Simulation summary

bare (101̄0) surface of AlN, ordered monolayer of the carboxylic acid C3H6O2 (R-COOH → RCOO* + H*, R = ethyl, H* on a surface anion), 3.24 molecules per nm², 1 per cell | rev-vdW-DF2 | mean number of bonds to the surface: 2 per molecule | mean bond length from the molecule's O to the surface's Al: 1.88 Å